First-principles data

- In2O3 (Ia-3) with W on 3.12% of the In sites (9.5×10²⁰ cm⁻³), periodic array of neutral dopants, site beside 6 O, at the undoped r2SCAN lattice, site symmetry 2, no spin-orbit coupling: HSE06 on r2SCAN geometries (remark: not checked against measurements; another form is close in energy, and other methods may prefer it) tungsten character of the conduction band edge 3.2 %, CB edge exchange splitting (minority spin minus majority spin) 0.154 eV
- β-Ga2O3 (C2/m) with W on 8.33% of the Ga sites (3.2×10²¹ cm⁻³), periodic array of neutral dopants, site beside 6 O, at the undoped r2SCAN lattice, site symmetry m, no spin-orbit coupling: TASK on r2SCAN geometries (remark: not checked against measurements) tungsten character of the conduction band edge 4.5 %, CB edge exchange splitting (minority spin minus majority spin) 0.095 eV
- β-Ga2O3 (C2/m) with W on 1.67% of the Ga sites (6.3×10²⁰ cm⁻³), periodic array of neutral dopants, site beside 6 O, at the undoped r2SCAN lattice, site symmetry m, no spin-orbit coupling: LAK on r2SCAN geometries (remark: not checked against measurements; dopant states pin the Fermi level, so the carrier count is an estimate) tungsten character of the conduction band edge 5.4 %, CB edge exchange splitting (minority spin minus majority spin) 0.011 eV